Simulation summary

Compound  System  Theory  Remark  Result
Br-modified Mo(110) (1.2 Br nm⁻² added to the bare surface)  recoil ejection of Br from the surface, primary knock-on atom Br in the topmost position, 3 Br–Mo bonds to the slab, directed along the normal toward vacuum, 0.84 nm² cell, 0 K  r²SCAN molecular dynamics  not checked against measurements  estimated final outward KE of ejected Br following a recoil of 4.379 eV 0.15 eV; estimated final outward KE of ejected Br following a recoil of 6.061 eV 1.86 eV
(110) surface of ZnF2  reaction Zn* + 2 F* + 2 CH3CN(g) → Zn vacancy + ZnF2(CH3CN)2(g) at a top Zn atom (originally bonded to 5 F), lateral cell area of 1.65 nm²  HSE06-D3(BJ)//r²SCAN+rVV10  not checked against measurements  net reaction energy per atom removed 2.51 eV
dissociation of adsorbed SiH3Cl into adsorbed SiH3 and Cl on Br-covered, Si-terminated tetragonal MoSi2(112) (6.5 Br nm⁻²)  simulation cell of 1.24 nm² in the surface plane  r²SCAN+rVV10//rev-vdW-DF2  not checked against measurements; the surface itself rearranges; the layer rearranges into a higher form than its reference, and a lower one may exist; the layer has a lower arrangement that the search missed  ΔE of reaction with adsorbates at infinite separation 0.08 eV
α-quartz SiO2 (10-10) slab, vicinal silanol coverage 7.6 nm⁻²  etch step (*O)2SiF2 + HF(g) + NH3(g) → (*O)SiF3 + *OH + NH3(g) (HF breaking the Si-O back bond, with NH3 as the proton's relay; once the site has reacted with 1 HF), periodic slab with a lateral area of 1.31 nm²  r²SCAN+rVV10  -  change in outward dipole moment per cell after the reaction step and removal of any gaseous product, relative to the surface before the step 0.19 e Å